{"formula": "ordered Cd0.5Hg0.5S0.5Se0.5", "sg": "P3m1", "xc": "PBE", "calculated density [g/cm^3]": 6.194, "mean distance to the closest neighbouring atom [angstrom]": 2.610, "unit cell dimension a [angstrom]": 4.318, "c [angstrom]": 7.041, "mean distance between the mercury site and the 4 closest atoms [angstrom]": 2.644}
{"formula": "Zn3SSe2", "sg": "P3m1", "case": "+0.5% uniaxial strain along [1-100]", "xc": "LDA", "volume [Å³ per atom]": 21}
{"formula": "CrN", "sg": "I4/mmm", "case": "+2% uniaxial strain along [001]", "xc": "r2SCAN+rVV10", "largest atomic spin magnetic moment [μ_B]": 2.564, "expt.": "unstrained CrN (NaCl type): ordered moment = 2.4 μB (for Cr, low temperature, neutron diffraction)"}
{"formula": "Zn2SbBr", "sg": "R-3m", "xc": "MACE-MPA-0 (machine-learned potential)", "remark": "without LO-TO splitting", "highest optical phonon frequency at Γ [cm⁻¹]": 134}